| Compound | Symmetry | observed | Method | Result |
|---|---|---|---|---|
| D88 Zr₅Si₃ | - | density 6.04 g/cm³ (X-ray) | r²SCAN | D_calc 5.81 g/cm3; decomposition energy ΔEd (compound minus competing phases) 22 meV/atom; crystal binding energy relative to isolated atoms 6.17 eV/atom; DOS(EF) 0.37 per eV per atom |
| AgCuZnSnTe₄ | No. 82 | - | r2SCAN+rVV10 | shear elastic modulus 19 GPa; Young's modulus (Y) 51 GPa |